Simulation summary

Compound	Symmetry	Case	Functional	Remark	ΔEf [eV]
WMoCuAl5	P4/mmm	neutral W vacancy, 32-atom cell, from the pure elements	PET-MAD-S 1.6 (machine-learned potential)	-	1.35
rhombohedral InSc2YN4	R-3m	neutral In monovacancy, 32 atoms per supercell, pure elements as reference	r2SCAN meta-GGA	-	5.66
tetragonal PdPtSi	I-4m2	neutral Si-on-Pd antisite defect, 24 atoms per supercell, pure elements as reference	DFT (PBEsol)	-	1.88
hexagonal ordered Ge0.75Si0.25	P63mc	neutral Si-on-Ge antisite defect (next to 1 Ge and 3 Si), Ge-rich environment, 32 atoms per supercell	DFT-LDA	-	-0.09
trigonal CuNiSb2	P-3m1	neutral Cu-on-Ni antisite defect, 36 atoms per supercell, pure elements as reference	r2SCAN meta-GGA	-	0.77
Ga5AlAsSb5	Pmm2	neutral Ga-on-Sb antisite (site 5 of 5), 24-atom cell, from the pure elements	PET-MAD-S 1.6 (machine-learned potential)	-	1.28
tetragonal Au3Pd	I4/mmm	neutral Au monovacancy (site 1 of 2), Au-rich environment, 32 atoms per supercell	DFT (PBEsol)	-	1.16
Ga3AlP2As2	R3m	neutral P interstitial, 32-atom cell, from the pure elements	WC	doubtful: it includes the strain energy of another functional's geometry	2.90
orthorhombic ordered In0.5Al0.5As0.5Sb0.5	Pmm2	neutral Sb monovacancy, 32 atoms per supercell, pure elements as reference	DFT (PBE)	-	2.32
monoclinic TiHf2N3	C2/m	neutral Hf monovacancy (site 1 of 2), 36 atoms per supercell, pure elements as reference	PET-MAD-S 1.6 (machine-learned potential)	-	1.59
monoclinic GaB6As	C2	neutral B monovacancy (site 11 of 12), 32 atoms per supercell, pure elements as reference	DFT (PBE)	-	1.57
monoclinic ordered GeS0.5Te0.5	Cm	neutral interstitial Te, 36 atoms per supercell, pure elements as reference	DFT (PBE)	-	1.86
cubic Bi13O20	I23	neutral O monovacancy (3-fold site), Bi-rich environment, 33 atoms per supercell	DFT (PBE)	-	0.46
trigonal ScGaCu2O4	P-3m1	neutral Ga monovacancy, 32 atoms per supercell, pure elements as reference	MACE-MPA-0 (machine-learned potential)	-	5.97
monoclinic ordered Si0.5Ge2.5N4	Pm	neutral Si-on-Ge antisite defect (site 1 of 5), 42 atoms per supercell, pure elements as reference	optB86b-vdW	doubtful: it includes the strain energy of another functional's geometry	-2.57
LuBa2Cu3O6	P4/mmm	neutral Lu interstitial, 48-atom cell, from the pure elements	r2SCAN+rVV10	doubtful: it includes the strain energy of another functional's geometry	-0.75
ZrHf2S3Se3	-	neutral S-on-Se antisite defect (next to 1 Hf and 2 Zr) in a sheet, 27 atoms per supercell, pure elements as reference	PET-OMat-S (machine-learned potential)	-	-0.33
orthorhombic Pb3S2Se	Immm	neutral Pb-on-Se antisite defect, 30 atoms per supercell, pure elements as reference	PET-MAD-S 1.6 (machine-learned potential)	-	2.99
hexagonal indium(III) nitride	-	neutral interstitial In, In-rich environment, 36 atoms per supercell	DFT (PBE)	doubtful: it includes the strain energy of another functional's geometry	6.48
GaBN2	P3m1	neutral B vacancy, 36-atom cell, from the pure elements	PET-OMat-S (machine-learned potential)	-	5.61
trigonal Al2Ga2N3As	P3m1	neutral Al-on-As antisite defect, 32 atoms per supercell, pure elements as reference	DFT (PBE)	doubtful	-0.27
orthorhombic LiBC5	Amm2	neutral C monovacancy (site 1 of 3), 28 atoms per supercell, pure elements as reference	WC	doubtful: it includes the strain energy of another functional's geometry	6.78
monoclinic ordered WSe0.25Te1.75	Cm	neutral W monovacancy (site 2 of 4), 24 atoms per supercell, pure elements as reference	rVV10	-	1.91
zinc blende gallium antimonide	-	neutral Ga monovacancy, Ga-rich environment, 32 atoms per supercell	DFT (PBEsol)	doubtful	1.40
2H-molybdenum ditelluride	P63/mmc	neutral Te-on-Mo antisite defect, -2% biaxial (0001) strain, 24-atom supercell, Te-rich conditions	rev-vdW-DF2	-	2.74
Ga2Al2GeO8	C2/m	neutral Ge interstitial, 26-atom cell, from the pure elements	AM05	doubtful: it includes the strain energy of another functional's geometry	4.95
rhombohedral PdFeSi4	R-3m	neutral Fe monovacancy, 24 atoms per supercell, pure elements as reference	DFT (PBEsol)	-	2.03
orthorhombic Si2P2O	Cmc21	neutral Cu at an interstitial site, 30 atoms per supercell, pure elements as reference	DFT-LDA	doubtful: it includes the strain energy of another functional's geometry	1.11
trigonal Al3Ga2InN6	P3m1	neutral interstitial Al, 48 atoms per supercell, pure elements as reference	DFT (PBE)	-	5.46
hexagonal Ga2InP3	P63mc	neutral P monovacancy (next to 1 Ga and 3 In), 36 atoms per supercell, pure elements as reference	r2SCAN+D3(BJ)	doubtful: it includes the strain energy of another functional's geometry	2.50
triclinic NbLi4KO5	P-1	neutral O monovacancy (site 3 of 5), 44 atoms per supercell, pure elements as reference	DFT (PBEsol)	-	6.40
cubic Co7Ti4Ge6	Im-3m	neutral Ti-on-Co antisite defect (6-fold site), 34 atoms per supercell, pure elements as reference	DFT (PBEsol)	doubtful: it includes the strain energy of another functional's geometry	1.69